First-principles data

Formula & Symmetry & experiment & Method & Remark & net magnetization [μB/atom] \\
\hline
Ga2MgC2 & No. 11 & - & r2SCAN meta-GGA & - & 0.00 \\
AlAg5S4 & No. 114 & - & r²SCAN+rVV10 & - & 0.00 \\
IrNiBaKO6 & No. 12 & - & r2SCAN meta-GGA & the magnetic order is undecided & 0.00 \\
ordered BeTe0.5Se0.5 & No. 122 & - & r2SCAN meta-GGA & - & 0.00 \\
Sr5Sn2Ge & I4/m & - & r2SCAN meta-GGA & - & 0.12 \\
Ni2Bi2O5 & No. 18 & - & r²SCAN+U+rVV10 & - & 0.00 \\
Ca2Fe2C5O15 & No. 1 & - & r2SCAN meta-GGA & - & 0.00 \\
ScCo2Sn & I4/mmm & ScCo2Sn (Fm-3m): saturation moment per atom 0.255 μB (at 4.2 or 5 K) & r2SCAN meta-GGA & - & 0.27 \\
InBiSe2 & No. 12 & - & r²SCAN+rVV10 & - & 0.00 \\
WMn2Fe2Ge & Amm2 & - & r²SCAN+rVV10 & - & 0.00 \\
MgScV2MoN5 & P63mc & - & DFT (PBEsol) & - & 0.00 \\
Ni4Sr12O19 & No. 47 & - & r2SCAN meta-GGA & - & 0.00 \\